First-principles data

| compound | case | theory | remark | result |
|---|---|---|---|---|
| non-crystalline In-Ga oxide of metal composition In:Ga = 1:2 | In atom (bonded to 6 O; 3.10 Å from the defect) at interstitial H (charge -1; as H on metal; nearest metals In at 1.8 Å, Ga at 2.3 Å, Ga at 2.5 Å, In at 3.0 Å and In at 3.1 Å) | DFT-r2SCAN | not checked against measurements; a learned potential made the glass; usually not the lowest form at this charge; without the cell's charged background, about 0.2 eV higher per unit of positive charge; with the core hole its sign may differ | initial-state chemical shift of the In 1s binding energy from its mean in the defect-free film -0.19 eV; initial-state In 1s core-level binding energy shift relative to the same atom in the defect-free structure 0.01 eV |
| wurtzite aluminum nitride | complex formed by B incorporated on the Al sublattice and interstitial N, charge +1, spin 1, about Cs symmetry, nucleus: Al with 4 N at 1.84 to 2.02 Å, 2.02 Å from the atom with the most spin | DFT-HSE06 | the ground state is unsure; the isotropic part lacks core polarization | smallest-magnitude principal value of the ²⁷Al hyperfine tensor 0.10 MHz; intermediate-magnitude principal component of A(²⁷Al) 0.81 MHz; largest-magnitude principal value of the ²⁷Al hyperfine tensor 7.10 MHz |